Simulation summary

| Compound | Space group | Case | Method | Remark | Y 3d core-level shift relative to the same site in the perfect crystal [eV] | Y 3d BE shift referenced to the mean over Y sites in the pristine host [eV] | Initial-state component of the yttrium 3d XPS chemical shift, referenced to the same crystallographic site in the defect-free host [eV] | ΔEB(Y 3d) due to final-state effects (vs. the same site in the pristine host) [eV] |
|---|---|---|---|---|---|---|---|---|
| cubic Y2O3 | Ia-3 | vacancy of O next to a vacancy of O, charge 0, atom: Y with 4 O at 2.26 to 2.29 Å, 2.3 Å from the defect | r2SCAN ΔSCF | such values missed their lab check, which had only other elements | -0.81 | -0.84 | 0.00 | -0.81 |